DFT results

Formula  Space group  System  Functional  Result
USbBi  P4/nmm  point defect Ge(Sb), 1 in every 8 substituted  DFT (LDA)  D(E) averaged from about 0.4 eV below to about 0.4 eV above EF 2.292 states/eV per atom; spin polarisation near the Fermi level 1.89 %; net spin magnetisation per cell 0.496 μ_B; maximum local spin moment 1.862 μ_B
Sn3Si4C3  Cm  -  N12  D(E) averaged from about 0.4 eV below to about 0.4 eV above EF 0.198 states/eV per atom